Calculated properties

bare monoclinic ZrO2(-111), etch step ClF3(g) → ClF2 (on 1 O) + F (on 1 Zr) (ClF3 breaking its Cl-F bond), 1.33 nm² cell; r²SCAN+rVV10 (remark: other bonds change too; charges from the smooth valence density); Bader charge Q_B (reacting Zr, TS) 2.66 e; Bader charge Q_B (reacting O, TS) -1.10 e; Bader charge Q_B (reacting Cl, TS) 1.15 e; Bader charge Q_B (reacting F, TS) -0.43 e